Calculated properties

crystal  space group  system  theory  remark  formation enthalpy [eV]
Mo3VS7Se  Cm  neutral Se-on-S antisite (site 3 of 7), 24-atom cell, from the pure elements  DFT (LDA)  doubtful: it includes the strain energy of another functional's geometry  0.65
cubic spinel SnCd2O4  -  Va_Cd^{×} defect, 28-atom cell, from the pure elements  DFT (LDA)  -  5.37
TiPtSe4  P-3m1  neutral Ti vacancy, 24-atom cell, from the pure elements  MACE-MPA-0 (machine-learned potential)  doubtful: it includes the strain energy of another functional's geometry  4.17
GaIn3N3As  P3m1, #156  Va_N^{×} defect (next to 4 In), 32-atom cell, from the pure elements  DFT (r2SCAN)  -  0.95
intermetallic Mo6IrPt  Pm-3, #200  Va_Ir^{×} defect, 32-atom cell, from the pure elements  SevenNet-0 (machine-learned potential)  -  2.86
HfZrC2  R-3m  neutral O interstitial, 28-atom cell, from the pure elements  DFT-PBEsol  -  0.70
indium gallium aluminum phosphide (InGa3Al2P6)  P-4m2, #115  Al_P^{×} defect (site 1 of 3), 24-atom cell, from the pure elements  DFT-PBE  doubtful: it includes the strain energy of another functional's geometry  3.65
VMoS2Se2  P-6m2, #187  H_i^{×} defect, 24-atom cell, from the pure elements  PBE+D3(BJ)  -  -0.09